Sr8Se5S2 (I4/mmm), start: r²SCAN | G0W0 from r2SCAN | minimum direct gap from r²SCAN-based G₀W₀: 1.66 eV | Eg,dir − Eg (G0W0 on r2SCAN): 0.32 eV
AlWO4 (P-1, triclinic) | G0W0 from r2SCAN | minimum direct gap from r²SCAN-based G₀W₀: 2.26 eV | Eg,dir − Eg (G0W0 on r2SCAN): 0.17 eV
Ag3In(PO4)2 (C2/m, monoclinic) | G0W0 from r2SCAN | minimum direct gap from r²SCAN-based G₀W₀: 3.89 eV | Eg,dir − Eg (G0W0 on r2SCAN): 0.33 eV
RbLi(NO3)2 (Pc, monoclinic), start: r²SCAN | G0W0 from r2SCAN | minimum direct gap from r²SCAN-based G₀W₀: 7.93 eV | Eg,dir − Eg (G0W0 on r2SCAN): 0.00 eV
K5TiVOF12 (Cm, monoclinic) | G0W0 from r2SCAN | minimum direct gap from r²SCAN-based G₀W₀: 6.08 eV | Eg,dir − Eg (G0W0 on r2SCAN): 0.02 eV
Cs10Rb2TiPb5Sn3S4 (P1), start: r²SCAN | G0W0 from r2SCAN | minimum direct gap from r²SCAN-based G₀W₀: 1.94 eV | Eg,dir − Eg (G0W0 on r2SCAN): 0.21 eV
Pb2HgF6 (Cmce, orthorhombic) | G0W0 from r2SCAN | minimum direct gap from r²SCAN-based G₀W₀: 5.64 eV | Eg,dir − Eg (G0W0 on r2SCAN): 0.51 eV
pyrochlore-type WO3 | G0W0 from r2SCAN | minimum direct gap from r²SCAN-based G₀W₀: 4.16 eV | Eg,dir − Eg (G0W0 on r2SCAN): 0.29 eV [measured: WO3 (P21/c): smallest direct gap 3.5 eV (direct optical gap, photoelectrochemical)]
Rb4Ti2NH2OF15 (P1, triclinic) | G0W0 from r2SCAN | minimum direct gap from r²SCAN-based G₀W₀: 7.39 eV | Eg,dir − Eg (G0W0 on r2SCAN): 0.00 eV
Cs12TiPb5Sn3S4 (P1, triclinic), start: r²SCAN | G0W0 from r2SCAN | minimum direct gap from r²SCAN-based G₀W₀: 1.97 eV | Eg,dir − Eg (G0W0 on r2SCAN): 0.23 eV
TlNdTe2 (R-3m, rhombohedral), start: r²SCAN | G0W0 from r2SCAN (remark: 4f levels left out) | minimum direct gap from r²SCAN-based G₀W₀: 2.39 eV | Eg,dir − Eg (G0W0 on r2SCAN): 0.91 eV